DFT results

compound  space group  case  method  remark  result
diamond cubic Si  -  complex formed by substitutional Au and substitutional Ga, charge -1, spin 1/2, about Cs symmetry, nucleus: Si with 3 Si at 2.34 to 2.37 Å and 1 Ga at 2.39 Å, 4.49 Å from the atom with the most spin, mean of 2 alike  PBEsol on HSE06 geometries  the isotropic part lacks core polarization  Si-29 contact hyperfine constant -9.15 MHz; ²⁹Si anisotropic hyperfine parameter b (with A∥ = a + 2b) -3.06 MHz
amorphous In-Ga-Zn oxide (In:Ga:Zn = 1:3:6)  -  Zn atom (neighbours O at 1.96, 1.98, 2.01, 2.08 and 2.28 Å; nearest metal Ga at 2.86 Å; 4.99 Å from the defect) at an O vacancy holding one H (charge 0; as H on metal; the missing O was bonded to 1 In, 1 Ga and 1 Zn; nearest metals Ga at 2.1 Å, Zn at 2.2 Å, In at 2.2 Å, Zn at 3.3 Å and Zn at 3.5 Å)  LAK on r²SCAN geometries  a learned potential made the glass; it may ionize in a larger cell; this form is never the stable one in HSE06  atomic s spin population ρ_s in the PAW sphere 0.007 electrons; p spin population ρ_p inside the atom's PAW sphere 0.003 electrons; on-site d spin population (PAW sphere) 0.000 electrons
Mo diffusion along the coincident-site Cu(111)/Si3N4(0001) heterointerface (β-Si3N4)  -  near-coincidence 9:1 cell, rotated through 0°, Si3N4 layer under -0.3% and -0.3% in-plane strain  r2SCAN  this method missed its lab check; an idealized interface  energy of substitutional Mo above the most favourable Mo configuration there 0.00 eV; ΔE(Mo_Cu–V_Cu) vs. the lowest-energy Mo configuration there 0.51 eV; energy of the Mo interstitial/interstitialcy relative to the lowest-energy Mo configuration there 0.40 eV
transition state of the gas-phase protolysis Ru(CH2CHCH2)2(cod) + HI → Ru(CH2CHCH2)(cod)I + CH3CHCH2  -  singlet path, step 1 of 2; cod: 1,5-cyclooctadiene  ωB97X-D3(BJ)  -  d(Ru–C) for the bond broken by the reaction 2.16 Å; Ru-C Mayer bond order (bond broken by the reaction) 1.67; d(H–I) for the bond broken by the reaction 1.97 Å; H-I Mayer bond order (bond broken by the reaction) 0.55; distance between the Ru and I atoms that become bonded in the reaction 4.08 Å; Mayer bond index of the Ru-I bond that the reaction creates 0.09
α-cristobalite SiO2(101) surface with 4.9 single silanols/nm²  -  etch step (*O)2GeF2 + HF(g) + H2O(g) → (*O)GeF3 + *OH + H2O(g) (HF breaking the Ge-O back bond, with H2O as the proton's relay; once the site has reacted with 1 HF; Ge in place of the reacting Si atom), 1.63 nm² slab model  r²SCAN+rVV10  -  zero-point contribution to the pre-reaction co-adsorption energy of the two molecules 0.18 eV; ΔZPE of reaction (isolated reactants to isolated products) 0.09 eV
the gas-phase dissociation Ru(vtms)(CO)4⁺ → Ru(vtms)(CO)3 + CO⁺  -  vtms: vinyltrimethylsilane  ωB97M-V//ωB97X-D3(BJ)  not checked against measurements  energy of dissociation at 0 K 8.27 eV
SnO2 in the amorphous state  -  reaction Sn-O + NH3 → Sn-NH2 + H-O of one molecule with one Sn-O bond, Sn–O bond length 2.01 Å (one bond, chosen for a low-energy TS), attacked Sn 6-fold coordinated by O, leaving O 3-fold coordinated by Sn, bond angles 132° and 138° relative to the reacting bond, structure without the molecule, before it comes  r²SCAN+rVV10  a learned potential made the glass  partial charge of the attacked tin from Bader analysis 2.56 e; atoms-in-molecules (AIM) net charge of the leaving oxygen -1.26 e
monoclinic HfO2  P2_1/c  complex formed by Nb on the Hf site and a H interstitial, charge +1, spin 1/2, about C1 symmetry, nucleus: O with 1 Nb at 2.15 Å and 3 Hf at 2.16 to 2.24 Å, 2.15 Å from the atom with the most spin  r²SCAN on HSE06 geometries  in a test radical the isotropic part was over 25% off the all-electron value  isotropic hyperfine interaction with the oxygen-17 nucleus -3.34 MHz; anisotropic ¹⁷O hyperfine coupling constant b (A∥ = a + 2b) -3.09 MHz
acetic acid adsorbed on hydroxylated monoclinic ZrO2(001), with 7.5 bridging OH per nm²  -  molecular adsorption, coverage 0.93 nm⁻²  r²SCAN+rVV10  not checked against measurements; at best metastable, as a reacted form is lower in r2SCAN+rVV10  binding energy to the surface (negative if bound) -1.35 eV
shorted MIM capacitor with a wurtzite AlN(0001) dielectric and Pt(111) electrodes  -  8 cation planes thick, fcc Pt strained to fit the film, abrupt single-domain model, with 1 N removed and 1 O added for each outermost cation at its top interface, polarized away from the top interface  PBEsol on r²SCAN+rVV10 geometries  not checked against measurements; an electrode reconstructed  through-thickness electric field in the film (positive along P, negative against it) 3.4 MV/cm
gallium vacancy near the heterointerface of pseudomorphic Al0.25Ga0.75N grown on GaN(0001)  -  in GaN, 1.6 Å from interface 2 (GaN (000-1), N face, against Al0.25Ga0.75N), 4 N neighbours  HSE06  one site in one model; the defect moves or rebonds away from this site  total spin magnetic moment (q = +2) 1 Bohr magnetons; nearest N–N spacing across the vacancy for q = +2 1.42 Å; largest atomic Hirshfeld spin population, on N, charge state +2 0.42 Bohr magnetons
O vacancy in amorphous Ga–Sn–Zn–O with a cation ratio Ga:Sn:Zn of 1:2:4  -  mean over 3 sites with 1 Ga + 1 Sn + 2 Zn around the O site, Fermi level at the conduction band minimum, against ½O2  HSE06  a learned potential made the glass; not checked against measurements; some of its traps are shallow in r2SCAN, and may ionise in a larger cell  formation energy of the defect in the 0 charge state 3.58 eV
Ag interstitial in carbon-doped oxide (SiCOH) with CH3:Si = 2:3  -  charge state 0, averaged over the lowest-energy site in each cell  r²SCAN+rVV10 on r²SCAN geometries  not checked against measurements; the glass is a bond-switching model  E_sol (ref. bulk Ag) 2.67 eV; solution energy relative to a free Ag atom -0.50 eV
N dangling bond with three Ga back bonds close to the interface of HfO2 on (0001) GaN  -  1.2 Å into the GaN from interface 2, the N face, (000-1), of GaN against HfO2, total charge 0, reaction: N• + H2 → N-H + H  r2SCAN  one path at one site in one model; not checked against measurements  reaction energy at infinite separation of reactants and products 0.11 eV
wurtzite AlN  P6_3mc  complex formed by Be on the Al site and a H interstitial, spin state with total moment 1 μB for defect charge -1 and 0 μB for defect charge -2  DD-r²SCAN  one charge is never the lowest (negative U); the pair isn't bound at some charges; such values missed their lab check  photon energy of vertical emission on electron capture at charge -1, if radiative 1.49 eV; vertical optical transition energy for electron ionization at q = -2 4.55 eV; vertical emission energy for radiative hole capture at charge state -2 2.09 eV; vertical optical transition energy for hole ionization at q = -1 5.15 eV
Si dangling bond (backed by two O and one Si) with added Cl near the interface of SiO2 on Si(111)  -  1.4 Å from interface 1 on the amorphous SiO2 side  HISS  one site in one model; the site was built around H, so may be tight; a lower structure may be missing; not checked against measurements  energy gain on capture of a free Cl atom (positive if bound) without change of the charge state 0 4.61 eV; E_b vs. free Cl atom (E_F = E_V of Si, positive if bound) 3.81 eV; binding energy referenced to a single Cl atom in vacuum (Fermi level midway between the Si VBM and CBM, positive for exothermic binding) 4.51 eV; binding energy relative to an isolated Cl atom with the Fermi level at the Si conduction band minimum (positive = bound) 4.61 eV